Crystal	Symmetry	System	Method	Remark	Result
ordered Hf$_{0.5}$Zr$_{0.5}$O$_{2}$	Pc	N-for-O substitution, on the O site with 2 Hf + 2 Zr neighbours at a mean 2.19 Å, net spin 1 μB at charge 0 and 0 μB at charge -1, in a metastable form at charge 0	DD-r2SCAN	one charge is never the lowest (negative U); the host also self-traps holes; such values missed their lab check	emission width at 0 K (hole capture at charge -1) 0.51 eV
monoclinic HfO$_{2}$	-	Si–Si complex (Si$_{Hf}$–Si$_{Hf}$), net spin 0 μB at charge 0 and 1 μB at charge -1	HISS	one charge is never the lowest (negative U); one vibration describes it poorly; the host also self-traps holes; such values missed their lab check	emission width at 0 K (hole capture at charge -1) 0.45 eV
tetragonal SrTiO$_{3}$	-	Ag-for-Ti substitution, net spin 1 μB at charge 0 and 2 μB at charge -1	HSE06	one charge is never the lowest (negative U); depends on the cell's size; may include a distortion of the host itself; such values missed their lab check	emission width at 0 K (electron capture at charge 0) 0.60 eV
monoclinic ZrO$_{2}$	P2$_{1}$/c	Sb-for-Zr substitution, net spin 1 μB at charge 0 and 0 μB at charge -1	DD-r2SCAN	one charge is never the lowest (negative U); such values missed their lab check	emission width at 0 K (electron capture at charge 0) 0.58 eV
4H-SiC	P63mc	S on C's site next to a vacancy of C, on the hexagonal site of C and the hexagonal site of C, net spin 1 μB at charge +1 and 0 μB at charge 0	HSE06	such values missed their lab check	emission width at 0 K (electron capture at charge +1) 0.39 eV; emission width at 0 K (hole capture at charge 0) 0.37 eV
diamond (C)	-	B interstitial defect, net spin 1 μB at charge 0 and 0 μB at charge -1	DD-r2SCAN	the same atoms are lower as another defect; may be a broken-symmetry spin state; it has rearranged away from the named sites; such values missed their lab check	emission width at 0 K (electron capture at charge 0) 0.34 eV; emission width at 0 K (hole capture at charge -1) 0.30 eV
beta-Si$_{3}$N$_{4}$	P6$_{3}$/m	Hf–vacancy complex (Hf$_{Si}$–V$_{N}$), on the N site with 3 Si neighbours at a mean 1.73 Å, net spin 0 μB at charge +1 and 1 μB at charge 0	DD-r2SCAN	such values missed their lab check	emission width at 0 K (electron capture at charge +1) 0.54 eV; emission width at 0 K (hole capture at charge 0) 0.52 eV
Si	-	Bi–Se complex (Bi$_{Si}$–Se$_{Si}$), net spin 0 μB at charge +1 and 1 μB at charge 0	HSE06	it has rearranged away from the named sites; such values missed their lab check	emission width at 0 K (electron capture at charge +1) 0.07 eV; emission width at 0 K (hole capture at charge 0) 0.08 eV
bixbyite Sc$_{2}$O$_{3}$	-	N-for-O substitution, net spin 1 μB at charge 0 and 0 μB at charge -1	DD-r2SCAN	such values missed their lab check	emission width at 0 K (electron capture at charge 0) 0.64 eV; emission width at 0 K (hole capture at charge -1) 0.62 eV
Ge	-	C–N complex (C$_{Ge}$–N$_{Ge}$), net spin 0 μB at charge -1 and 1 μB at charge -2, in a metastable form at charge -1	DD-r2SCAN	it has rearranged away from the named sites; one charge is never the lowest (negative U); depends on the cell's size; such values missed their lab check	emission width at 0 K (electron capture at charge -1) 0.07 eV; emission width at 0 K (hole capture at charge -2) 0.04 eV
α-Al2O3	R-3c	As on O's site, net spin 1 μB at charge 0 and 0 μB at charge -1	HSE06	such values missed their lab check	emission width at 0 K (electron capture at charge 0) 0.72 eV; emission width at 0 K (hole capture at charge -1) 0.70 eV
orthorhombic Si$_{2}$N$_{2}$O	Cmc2$_{1}$	Ti-for-Si substitution, net spin 0 μB at charge 0 and 1 μB at charge -1	HISS	such values missed their lab check	emission width at 0 K (electron capture at charge 0) 0.62 eV; emission width at 0 K (hole capture at charge -1) 0.62 eV